At the LDA level, hexagonal Ag1 Au2 Ga1 (P-6m2) shows an average DOS within approximately ±0.2 eV of the Fermi level of 0.234 states/eV per atom and an average Fermi velocity of 10.63 10⁵ m/s.
In the lab, Ru2FeSi (Fm-3m) shows an ordered moment of 3.7 μB (Heusler, L21/B2, for Fe, 4.2 K). At the PBE level, Ru2FeSi (Fm-3m) shows an average DOS within approximately ±0.2 eV of the Fermi level of 0.659 states/eV per atom, an average Fermi velocity of 3.284 10⁵ m/s, a spin polarization near the Fermi level of 52.49 % and a largest atomic spin magnetic moment of 2.941 μB.
At the SCAN level, hexagonal Ge2 Pd6 Si1 (P-6) (+0.5% isotropic strain within the (0001) plane) shows an average DOS within approximately ±0.2 eV of the Fermi level of 0.205 states/eV per atom.
According to PBEsol, orthorhombic Ge1 Sn1 (F222) (-2.4% isotropic strain within the (100) plane) has an average DOS within approximately ±0.2 eV of the Fermi level of 0.423 states/eV per atom and a mean in-plane stress (negative in compression) of -3.094 GPa.
At the PBEsol level, Au2NiAg (F-43m) (remark: doubtful) shows an average DOS within approximately ±0.2 eV of the Fermi level of 0.483 states/eV per atom.
According to PW91, rhombohedral C2 Hf3 N3 Zr2 (R3m) (+1.6% biaxial strain in (0001), no Poisson relaxation) has an average DOS within approximately ±0.2 eV of the Fermi level of 0.245 states/eV per atom, an energy difference ΔE with respect to the unstrained lattice of 11.37 meV per atom and a mean in-plane stress (negative in compression) of 8.855 GPa.
At the LDA level, WMo2Al (Ama2) (-2.4% uniaxial strain along [001]) shows an average DOS within approximately ±0.2 eV of the Fermi level of 0.437 states/eV per atom.
According to LDA, orthorhombic O3 Pb2 Pd1 (Immm) has an average DOS within approximately ±0.2 eV of the Fermi level of 0.147 states/eV per atom.
At the LDA level, cubic In1 Te1 (Fm-3m) shows an average DOS within approximately ±0.2 eV of the Fermi level of 0.462 states/eV per atom and an average Fermi velocity of 10.08 10⁵ m/s.
According to SCAN, Ni2SeTe (P-3m1) (on the lattice of Cr2SeTe) (remark: doubtful) has an average DOS within approximately ±0.2 eV of the Fermi level of 0.749 states/eV per atom.
According to PBE, trigonal Al1 Ga1 In2 Sb4 (P3m1) (-3.6% isotropic strain within the (11-20) plane) has an average DOS within approximately ±0.2 eV of the Fermi level of 0.033 states/eV per atom and a mean in-plane stress (negative in compression) of -3.028 GPa.
At the PBEsol level, hexagonal Co3 La1 Mn2 (P6/mmm) shows an average DOS within approximately ±0.2 eV of the Fermi level of 1.132 states/eV per atom, a spin polarization near the Fermi level of 13.03 % and a largest atomic spin magnetic moment of 2.573 μB.
According to LAK, ZrNb2N3 (Immm) has an average DOS within approximately ±0.2 eV of the Fermi level of 0.372 states/eV per atom.
At the vdW-DF-C09 level, CdI2-type PtSe2 (+1.2% isotropic strain within the (0001) plane) shows an average DOS within approximately ±0.2 eV of the Fermi level of 0.253 states/eV per atom, an energy difference ΔE with respect to the unstrained lattice of 2.961 meV per atom and a mean in-plane stress (negative in compression) of 1.907 GPa.
According to optB88-vdW, trigonal S3 Se1 V1 W1 (P3m1) (at the lattice parameters of TaWS3Se) has an average DOS within approximately ±0.2 eV of the Fermi level of 0.338 states/eV per atom, a spin polarization near the Fermi level of -52.19 % and a largest atomic spin magnetic moment of 0.688 μB.
At the RPBE level, tetragonal C2 Nb1 Ta1 (P4/mmm) shows an average DOS within approximately ±0.2 eV of the Fermi level of 0.344 states/eV per atom, an average Fermi velocity of 8.456 10⁵ m/s, a shear modulus (VRH average) of 195.3 GPa, a Hill Young's modulus E_H of 483.3 GPa, an elastic constant C11 of 551.6 GPa and an elastic constant C12 of 218.8 GPa.